Crystal & Symmetry & Case & Theory & min. optical phonon freq. at Γ (imag. as negative) [cm^-1] \\
\hline
ZnTe & P6_422 & - & PBE & 49.03 \\
1T-TiSe2 & P-3m1 & - & optB88-vdW & 120.3 \\
Ga3AlSb2As2 & Cm & - & SevenNet-0 (machine-learned potential) & 48.41 \\
cinnabar-type HgSe & - & - & PBEsol & 25.63 \\
Ga2TeSe & R3m & (0001) in-plane biaxial strain of -0.75% & PBEsol+D3 & 50.00 \\
GeSi7 & Amm2 & at a pressure of 3 GPa & Tersoff (force field) & 135.8 \\
GeSi2 & I-4m2 & - & PBE & 98.59 \\
ZrNb3Si4 & Pmm2 & - & MACE-MPA-0 (machine-learned potential) & -61.65 \\